| Compound | Space group | Case | Functional | Remark | Result |
|---|---|---|---|---|---|
| *CH3CH2I → *CH3CHI + *H on Rh(111) predosed with fluorine to 9.9 atoms nm⁻² | - | supercell area of 1.01 nm² | r²SCAN+rVV10//rev-vdW-DF2 | the same calculation in rev-vdW-DF2 missed its lab check on clean surfaces' barriers; an adsorbed state may be short-lived; the slab's lower magnetic state isn't used | reverse activation barrier from the separately adsorbed products 0.56 eV |
| diamond (C) | - | Be_C-H_i complex, in the q = -1 charge state | r²SCAN | such values missed their lab check; one k-point can split like atoms by about 0.3 eV | C 1s BE(defective) − BE(pristine), initial state only, 2-atom mean for the higher-valued of 2 kinds of site at 2.6 Å from the defect centre -0.61 eV; initial-state C 1s core-level binding-energy shift relative to the perfect crystal, averaged over 2 atoms 2.8 Å from the defect center -1.06 eV; initial-state C 1s core-level binding-energy shift relative to the perfect crystal, averaged over 2 atoms 2.9 Å from the defect center -1.03 eV |
| amorphous ternary oxide containing gallium and zinc in a mole ratio of 5 to 1 | - | O atom (neighbours Ga at 1.88 Å (which has 5 O), Ga at 1.90 Å (4 O), Ga at 1.98 Å (6 O), Zn at 2.48 Å (4 O); 2.59 Å from the defect) at interstitial H (charge -1; as H on metal; nearest metals Zn at 1.7 Å, Ga at 1.7 Å, Zn at 2.5 Å, Ga at 2.9 Å and Ga at 3.1 Å) | HSE06 ΔSCF on r²SCAN geometries | not checked against measurements; a learned potential made the glass; usually not the lowest form at this charge; without the cell's charged background, about 0.2 eV higher per unit of positive charge | ΔE_B(O 1s) with respect to the pristine-film O average -1.11 eV |
| amorphous ternary oxide containing indium and gallium in a mole ratio of 2 to 1 | - | O atom (bonded to 2 In and 1 Ga at 1.83 to 2.23 Å), pristine, quenched model 7 | HSE06 on r²SCAN geometries | such values missed their lab check; a learned potential made the glass | C_Q (e²qQ/h) of ¹⁷O 5.62 MHz |
| an extra H atom in amorphous Ti42C17N41 | - | mean over cells | r²SCAN | not checked against measurements; a learned potential made the glass | zero-point vibrational energy correction to the dissolution energy at the most favourable site, with respect to H2 gas 0.16 eV; ZPVE correction to the permeation activation energy, H2 gas reference 0.06 eV; ΔZPE of the diffusion activation energy -0.11 eV |
| SiGe (space group F-43m) doped with V to 1.5×10²¹ cm⁻³ (6.25% substitution of Ge) | - | ordered alloy supercell, periodic charge-neutral doping, pristine r2SCAN lattice constants, SOC not included | r²SCAN | not checked against measurements | ε_v − ε_F for the undoped host with a jellium background at matched hole concentration 0.448 eV |
| HBr on an isolated monolayer of MoSe2 | - | adsorbed as the whole molecule, 0.66 per square nanometre | HSE06-D3//r²SCAN+rVV10 | not checked against measurements | E_ad (negative values indicate attraction to the surface) -0.29 eV |
| amorphous ternary oxide containing gallium and zinc in a mole ratio of 2 to 1 | - | O atom (bonded to 1 Ga and 2 Zn; 2.99 Å from the defect) at interstitial H (charge +1; as a hydroxyl; nearest metals Ga at 2.3 Å, Zn at 2.4 Å, Ga at 2.5 Å, Ga at 2.5 Å and Zn at 2.6 Å) | LAK on r²SCAN geometries | such values missed their lab check; a learned potential made the glass | C_Q (e²qQ/h) of ¹⁷O 2.61 MHz |
| H-covered AlN(0001)-2×2 with N adatoms | - | reaction GeH4(g) + H* → GeH3* + H2(g) (exchange with a surface group; the molecule's H atom bonds to the surface group's H atom, and the rest of the molecule stays on the surface) at a surface N adatom, 1.00 nm² cell | HSE06-D3(BJ)//r²SCAN+rVV10 | not checked against measurements | pre-reaction adsorption energy, negative when bound -0.35 eV |
| aluminum silicate model compound Si(OH)3-OAl(OH)2(H2O) undergoing neutral Si–O hydrolysis in aqueous medium | - | extra explicit H2O: 3, medium: pure water, mechanism: associative | PBE0-D3(BJ)/SMD//B3LYP-D4 | this method missed its lab check; the change with temperature is unreliable; the metal has fewer neighbors than in many solids, so may react far more easily than its film; the metal may hold too few waters; forms with a further bridge, which can be much lower, were left out | lg(k/s⁻¹) per bond from Eyring theory in pure H2O at 80 °C 0.9; lg(k/s⁻¹) per bond from Eyring theory in pure H2O at 160 °C 3.0 |
| Ru | P63/mmc | Ti-S pair (Ti on Ru's site and S on Ru's site), 96-site supercell, 2.67 Å apart, on lattice sites 2.65 Å apart, sharing 2 host neighbours | r²SCAN | - | nearest S–Ru separation 2.39 Å; offset Δr(S) from the lattice site 0.50 Å |
| gas-phase protolysis Ni(CH2CHCH2)Cp + HBr → Ni(CH2CHCH2)Br + CpH | - | - | ωB97X-D3(BJ) | - | singlet TS entropy relative to isolated reactants (T = 298 K, p = 1 bar) -149.9 J/(mol K); zero-point vibrational energy contribution to the enthalpy of activation from separated reactants along the singlet path 1.7 kJ mol⁻¹ |